Calculations on a single copper adatom on the fluorine-terminated (111) surface of silicon (one fluorine atom per top-layer atom) with r2SCAN+rVV10 (remark: the adatom is metastable, as it's lower once it enters or rearranges the surface; may depend on the cell and k-mesh; an idealized termination) yield a shortest adatom–F bond length at the global-minimum site of 2.20 Å, a z_ad − z_top(clean) at the lowest-energy site of -0.09 Å and a size of the adatom's Hirshfeld spin moment at its lowest-energy binding site of 0.02 Bohr magnetons.